{"compound": "4H-carborundum", "system": "Ga–Be complex (Ga(Si)–Be(Si)), in its lowest form at each charge", "method": "HSE06 hybrid DFT", "remark": "the pair may not be bound; not checked against measurements", "lowest principal value of the defect elastic dipole, q = -2, Fermi energy at the valence-band maximum (expansion positive) [eV]": -1.5, "intermediate principal double-force moment of the defect (elastic dipole, positive = expansive), charge -2, Fermi level at the top of the valence band [eV]": 5.9, "largest principal value of the elastic dipole tensor in charge state -2 with the Fermi level at the VBM (positive for lattice expansion) [eV]": 13.7}
{"compound": "alpha-quartz SiO2", "space_group": "P3221", "system": "Mg on Si's site next to interstitial Li, in its lowest form at each charge", "method": "HSEsol", "remark": "the supercell may bias an open shell's anisotropy; not checked against measurements", "P_min (q = 0), lowest principal value of the elastic dipole tensor Pij (P > 0 for expansion) [eV]": -0.6, "intermediate eigenvalue of the elastic dipole tensor in charge state 0 (positive for lattice expansion) [eV]": 4.3, "largest principal value of the elastic dipole tensor in charge state 0 (positive for lattice expansion) [eV]": 10.2}
{"compound": "o-hafnium dioxide", "space_group": "Pca2_1", "system": "La–La complex (La(Hf)–La(Hf)), in its lowest form at each charge", "method": "DD-r2SCAN", "remark": "the pair may not be bound; not checked against measurements", "lowest principal value of the defect elastic dipole, q = -2, Fermi energy at the valence-band maximum (expansion positive) [eV]": 36.0, "intermediate principal double-force moment of the defect (elastic dipole, positive = expansive), charge -2, Fermi level at the top of the valence band [eV]": 40.5, "largest principal value of the elastic dipole tensor in charge state -2 with the Fermi level at the VBM (positive for lattice expansion) [eV]": 55.5}
{"compound": "w-aluminium nitride", "system": "Mg–Mg complex (Mg(Al)–Mg(Al)), in its lowest form at each charge", "method": "DD-r2SCAN", "remark": "not checked against measurements", "lowest principal value of the defect elastic dipole, q = +1, Fermi energy at the valence-band maximum (expansion positive) [eV]": 11.3, "intermediate principal double-force moment of the defect (elastic dipole, positive = expansive), charge +1, Fermi level at the top of the valence band [eV]": 15.2, "largest principal value of the elastic dipole tensor in charge state +1 with the Fermi level at the VBM (positive for lattice expansion) [eV]": 19.9}
{"compound": "theta-Al2O3", "space_group": "C2/m", "system": "Be on Al's site next to a vacancy of Al, in the lowest form on its migration path", "method": "DFT (PBEsol)", "remark": "the pair may not be bound; a rival form or path lies close; not checked against measurements", "lowest principal value of the defect elastic dipole, q = -4, Fermi energy at the valence-band maximum (expansion positive) [eV]": -19.2, "intermediate principal double-force moment of the defect (elastic dipole, positive = expansive), charge -4, Fermi level at the top of the valence band [eV]": -0.9, "largest principal value of the elastic dipole tensor in charge state -4 with the Fermi level at the VBM (positive for lattice expansion) [eV]": 6.8}
{"compound": "rutile germanium oxide", "space_group": "P4_2/mnm", "system": "Pd interstitial defect (Pd(i)), in the lowest form on its migration path", "method": "DFT (PBEsol)", "remark": "not checked against measurements", "lowest principal value of the defect elastic dipole, q = +2, Fermi energy at the valence-band maximum (expansion positive) [eV]": 15.9, "intermediate principal double-force moment of the defect (elastic dipole, positive = expansive), charge +2, Fermi level at the top of the valence band [eV]": 25.6, "largest principal value of the elastic dipole tensor in charge state +2 with the Fermi level at the VBM (positive for lattice expansion) [eV]": 40.2}